GGA-PBE gives the orthorhombic NbTiO$_{4}$(010) surface (Cmmm) (3.4 Å film) a work function φ of 5.2 eV. PBE+D3(BJ) predicts that a neutral Mo-on-V antisite (site 2 of 2) in V2WMoS8 (Pmm2) (24-atom cell) (remark: doubtful) has an electronic density of states near the Fermi level (within about 0.4 eV) of 0.366 states/eV per atom. r²SCAN gives the orthorhombic MgAl$_{2}$(010) surface (Cmmm) (12.6 Å film) an electronic density of states near the Fermi level (within about 0.2 eV) of 0.466 states/eV per atom. SevenNet-0 (machine-learned potential) gives the orthorhombic LiBiI$_{4}$(110) surface (Imma) (6.3 Å film) a surface energy of 0.0 J m-2.